First-principles data

1. Bi₄MoWO₁₂ in Cm, #8: DFT-LDA (remark: doubtful: it includes the strain energy of another functional's geometry) energy of mixing from Bi2WO6 and Bi2MoO6 in the C2/m structure -0.262 meV/atom